Computed values

* tetragonal MoNi2Al3 (#123): OFR2 E_form -0.47 eV/atom
* tetragonal AuAlSnS4 (#82): SCAN+rVV10 E_form -0.63 eV/atom
* monoclinic Ba2AgAuO4 (#12): DFT-HSE06 (remark: without LO-TO splitting) top zone-centre optical mode 575 1/cm
* monoclinic NaGaAs (#12): GLLB-SC computed Eg (direct) 0.907 eV
* trigonal ordered Sn0.25Si0.75 (#164): DFT-r2SCAN lattice parameter a 4.025 Å, c 13.38 Å, ρ 3.591 g/cc, average nearest-neighbour interatomic distance 2.420 Å, minimum first-shell coordination distance d_min of Si 2.361 Å, first-shell Si bond distance (max.) 2.609 Å
* cubic NiAlGe (#216), +1.6% uniaxial strain along [110]: DFT-HSE06 (remark: without LO-TO splitting) top zone-centre optical mode 294 1/cm
* tetragonal Lu2PdAg (#123): MACE-MPA-0 (machine-learned potential) average volume per atom 21.6 Å3/atom
* rhombohedral ordered Sn0.125Ge0.125Si0.75 (#160): DFT-PBEsol lowest Γ-point phonon frequency excluding acoustic modes (imaginary reported as negative) 80.04 1/cm, directionally averaged lattice thermal conductivity κL at room temperature 34.29 W m⁻¹ K⁻¹, lattice thermal conductivity perpendicular to the c axis at room temperature 34.09 W m⁻¹ K⁻¹, c-axis lattice thermal conductivity at room temperature 34.68 W m⁻¹ K⁻¹, κl,avg (300 K, no isotope scattering) 37.81 W m⁻¹ K⁻¹
* Cd2Hg3Zn3S8 (P3m1): DFT-HSE06 computed bandgap energy 1.29 eV
* tetragonal MoPt3Zn2 (#123): DFT-r2SCAN near-Fermi-level density of states (DOS, window half-width ≈ 0.2 eV) 0.436 states/eV per atom
* WRu3 (Pm-3m): WC near-Fermi-level density of states (DOS, window half-width ≈ 0.2 eV) 0.884 states/eV per atom, average electron speed at the Fermi level 4.973 10⁵ m/s
* tetragonal Zr2TiCu (#123): MS1 E_form -0.09 eV/atom
* MoGeSi (I4mm): PET-OMAD-S (machine-learned potential) bulk modulus K 186 GPa
* monoclinic ordered In0.6Ga0.4Sb (#8): PET-MAD-S 1.6+D3(BJ) (machine-learned potential) θD from the mean sound velocity 214.2 K
* orthorhombic Li4CuNCl2 (#71): DFT-r2SCAN average volume per atom 15.6 Å3/atom
* tetragonal Li2BeGeSe4 (#82): WC (remark: doubtful: it includes the strain energy of another functional's geometry) E_form -0.79 eV/atom
* Ti6O (P-31m), +2.4% uniaxial strain along [0001]: DFT (LDA) near-Fermi-level density of states (DOS, window half-width ≈ 0.2 eV) 0.783 states/eV per atom, strain-induced change in total energy 6.051 meV per atom, σ_uniaxial (tensile > 0) 5.366 GPa
* kesterite Cu2ZnSnSe4 (#82), -2% uniaxial strain along [001]: DFT-r2SCAN strain-induced change in total energy 1.295 meV per atom, σ_uniaxial (tensile > 0) -0.882 GPa
* Li2SnN2 (P-3m1): r²SCAN0 computed Eg (direct) 4.504 eV
* Cd2Zn2S3Se (R3m): PET-OMAD-S (machine-learned potential) C44 19.19 GPa, ν (Hill average) 0.341, polycrystalline P-wave velocity 4.385 km/s, shear sound speed (polycrystalline) 2.156 km/s, θD from the mean sound velocity 254.6 K
* trigonal V3S5Se (#156): r²SCAN+D3(BJ)-ATM near-Fermi-level density of states (DOS, window half-width ≈ 0.2 eV) 0.244 states/eV per atom, near-EF spin polarization -68.99 %, highest spin moment of any atom 0.970 μB
* monoclinic AgAl4 (#12), on the lattice of AgZn4: DFT-r2SCAN room-temperature resistivity 4.2 micro-ohm cm
* monoclinic HfMo2O8 (#15), +2% biaxial strain in the (001) plane: PET-OMAD-S (machine-learned potential) average volume per atom 13.0 Å3/atom
* hexagonal WRuSi2 (#187): RPA@r²SCAN E_form -0.17 eV/atom
* hexagonal Na3Sr3AsSb2 (#189): r²SCAN+D4+SOC electron effective mass 0.21 m0
* trigonal ordered Sr0.5Ca0.5ZnSn (#156): DFT-PBEsol near-Fermi-level density of states (DOS, window half-width ≈ 0.2 eV) 0.137 states/eV per atom
* Al2Se5 (I4/m), +1% biaxial strain in the (001) plane, other dimensions held: DFT-r2SCAN strain-induced change in total energy 0.653 meV per atom, average in-plane stress (σxx + σyy)/2 (tensile > 0) 0.403 GPa
* Ta2PdAu3 (P4mm): DFT (LDA) near-Fermi-level density of states (DOS, window half-width ≈ 0.2 eV) 0.651 states/eV per atom
* tetragonal MgIr2Ga (#123), +0.75% biaxial strain in the (100) plane: PET-OMAD-S (machine-learned potential) average volume per atom 14.1 Å3/atom
* monoclinic Sr2AgCuS4 (#12): TASK (remark: doubtful) directional harmonic mean hole mass ⟨1/mh*⟩⁻¹ 0.801 m0
* orthorhombic Zn2CdSe3 (#24): DFT-HSE06 E_form -0.67 eV/atom
* tetragonal SrLa2S2F4 (#139): DFT-PBEsol lowest Γ-point phonon frequency excluding acoustic modes (imaginary reported as negative) 72.32 1/cm